Computed values

crystal; space group; system; functional; remark; result
amorphous SiO2 with 4.1 OH per nm²; -; Ga atom (bonded to 3 Cl, and to O of the surface) of intact adsorbed GaCl3, coverage 0.69 per nm²; r²SCAN+rVV10; "one small patch, and a learned potential made the glass; the surface is metastable, as it has a lower form"; "shortest bond length Ga-Cl 2.12 Å; longest bond length Ga-Cl 2.19 Å; bond length Ga-O (to the surface) 1.99 Å; height above the adsorbate-free surface's top heavy atom 1.8 Å"
Mo(OH)Cl4 adsorbed on Si-terminated hexagonal MoSi2(10-11); -; -; r²SCAN+rVV10//rev-vdW-DF2; "the same calculation in rev-vdW-DF2 missed its lab check; the surface itself rearranges"; formation energy (against Mo(s), HCl(g), H2O(g) and H2(g)) -4.66 eV
ordered Hf0.5Zr0.5O2; Pc, No. 7; interstitial nitrogen atom, polar orthorhombic phase, Hf and Zr in alternate (001) planes, charge -2, spin 1/2, about C1 symmetry, nucleus: Zr with 1 N at 2.11 Å and 7 O at 2.14 to 2.61 Å, 2.11 Å from the atom with the most spin; r²SCAN on HSE06 geometries; this charge is never the stable one; "quadrupole coupling eQVzz/h of ⁹¹Zr 39.8 MHz; net spin on the atom (in its Voronoi cell) -0.004 electrons"
Ga2O3 in the amorphous state; -; "Ga atom (bonded to 6 O; to 5 O without the defect; 3.77 Å from the defect) at an O vacancy holding one H (charge +1; as H on metal; the missing O was bonded to 3 Ga; nearest metals Ga at 1.9 Å, Ga at 2.2 Å, Ga at 2.3 Å, Ga at 3.3 Å and Ga at 3.7 Å)"; LAK on r²SCAN geometries; "such values missed their lab check; a learned potential made the glass"; quadrupole coupling C_Q of ⁷¹Ga 28.4 MHz
amorphous InGaZnO4; -; "In atom (bonded to 5 O; 3.44 Å from the defect) at an O vacancy holding one H (charge +1; as H on metal; the missing O was bonded to 1 In, 1 Ga and 1 Zn; nearest metals Ga at 2.0 Å, Zn at 2.0 Å, In at 2.5 Å, Zn at 3.2 Å and In at 3.4 Å)"; LAK on r²SCAN geometries; "such values missed their lab check, which had only other elements; a learned potential made the glass"; quadrupole coupling C_Q of ¹¹⁵In 217 MHz
reaction LuF(g) → Lu(g) + F(g); -; -; ωB97M-V//ωB97X-D3(BJ); "not checked against measurements; includes a large, rough spin-orbit shift; an atom's spin-orbit lowering may be too small"; bond dissociation energy at 0 K 7.33 eV
bixbyite In2O3; Ia-3; Be on In's site, on the In site with 6 O neighbours at a mean 2.19 Å, net spin 1 μB at charge 0 and 0 μB at charge -1; DD-r²SCAN; "the same atoms are lower as another defect; such values missed their lab check"; "relaxation energy (charge 0, from the geometry of charge -1) 1.10 eV; Huang Rhys factor (charge 0, from the geometry of charge -1) 35; effective phonon energy (charge 0, along the 0/-1 configuration coordinate) 28 meV; relaxation energy (charge -1, from the geometry of charge 0) 1.22 eV; Huang Rhys factor (charge -1, from the geometry of charge 0) 35; effective phonon energy (charge -1, along the 0/-1 configuration coordinate) 31 meV"
diamond cubic Si; Fd-3m; As on Si's site next to a vacancy of Si, charge 0, spin 1/2, about Cs symmetry, nucleus: Si with 3 Si at 2.36 to 2.49 Å, 3.66 Å from the atom with the most spin, mean of 2 alike; PBEsol on HSE06 geometries; -; net spin on the atom (in its Voronoi cell) 0.029 electrons
non-crystalline Si3N4 with 4.3 surface NH2 and 4.3 surface NH per square nanometer; -; "reaction [C2F3O2]* + HfCl4 → Cl* + [C2F3O2]HfCl3 at a full inhibitor layer of CF3COOH (bound by CF3COOH + NH2* → C2O2F3* + NH3; 3.4 per nm²), less one molecule per cell,, 1.16 nm² of surface per supercell"; HSE06-D3(BJ)//r²SCAN+rVV10; "not checked against measurements; its edge-sharing tetrahedra may be unusually reactive; one patch of a glass that a learned potential made; the slab has a lower form"; "transition-state energy (relative to the separated reactants) 0.92 eV; activation barrier (from the adsorbed state) 1.98 eV; reaction energy (from the separated reactants to the adsorbed products) 0.07 eV; reaction energy (from the separated reactants to the separated products) 0.33 eV"
a-Ta2O5 with an OH site density of 4.7 sites/nm²; -; "reaction [C2H3O2]* + Ru(tmm)(CO)3 → [C2H3O2]Ru(tmm)(CO)2* + CO (Ru(tmm)(CO)3 = tricarbonyl(trimethylenemethane)ruthenium) at a full inhibitor layer of acetic acid (bound by AcOH + OH* → C2H3O2* + H2O; 3.9 per nm²), 1.27 nm² slab cell, gas phase at 10 Pa"; transition-state theory on ωB97M-V//r²SCAN+rVV10; "not checked against measurements; from a constrained structure, not a true saddle; one patch of a glass that a learned potential made; the slab has a lower form; with estimated vibrations"; "log10 of the net rate per site in s⁻¹, ignoring competing reactions (150 °C) -13.6; log10 of the net rate per site in s⁻¹, ignoring competing reactions (250 °C) -11.1; log10 of the net rate per site in s⁻¹, ignoring competing reactions (350 °C) -9.4"
gas-phase dissociation RhCp(CO)(SMe2) → RhCp(CO) + Me2S; -; -; r²SCAN-D4//ωB97X-D3(BJ); "not checked against measurements; a ground state's spin is unsure"; bond dissociation energy at 0 K 1.91 eV
freestanding HfO2 membrane with (011) faces and 7 cation layers, derived from the centrosymmetric Pbcn polymorph; -; hkl relative to a 4.9 Å × 5.7 Å × 5.2 Å cell, unpassivated; one-shot HSE06 on r²SCAN+rVV10 orbitals and geometries; "this method missed its lab check; the k-mesh can miss a band edge"; ionisation energy (from the bulk band edge, mean of both faces) 8.72 eV
Br substitutional at the S site of freestanding single-layer 2H-MoS2; -; -; DFT-HSE06; such values missed their lab check; "transition level above valence band (+1/0) 1.36 eV; transition level below conduction band (+1/0) 0.86 eV; transition level relative to the vacuum level (+1/0) -5.01 eV; transition level above valence band (0/-1) 2.29 eV; transition level below conduction band (0/-1) -0.06 eV; transition level relative to the vacuum level (0/-1) -4.09 eV"
GaN; -; indium–hydrogen complex (In(Ga)–H(i)), charge -1, Cs symmetry, local vibrational mode: the 2nd highest of 3; DFT-r2SCAN; -; "harmonic wavenumber 1374 cm-1; harmonic wavenumber (72-site cell, one k-point) 1387 cm-1; harmonic wavenumber (D in place of the defect's H) 1001 cm-1"
Hf2Be17; R-3m; r2SCAN structure; PBEsol + Boltzmann transport with a constant mean free path; not checked against measurements; "transverse orbital magnetoresistance Δρ/ρ (averaged over three axes, with field times mean free path at 100 T nm) 3.2 %; transverse orbital magnetoresistance Δρ/ρ (averaged over three axes, with field times mean free path at 1000 T nm) 64 %; longitudinal orbital magnetoresistance Δρ/ρ (averaged over three axes, with field times mean free path at 100 T nm) 1.8 %; longitudinal orbital magnetoresistance Δρ/ρ (averaged over three axes, with field times mean free path at 1000 T nm) 29 %"
a-InGaZnO (In:Ga:Zn = 1:1:2); -; Zn atom (bonded to 4 O at 1.93 to 2.11 Å) (the higher in coupling of 2 such), pristine structure from quench run 2; LAK on r²SCAN geometries; "such values missed their lab check; a learned potential made the glass; the sign means little, as η is near 1"; quadrupole coupling C_Q of ⁶⁷Zn 20.1 MHz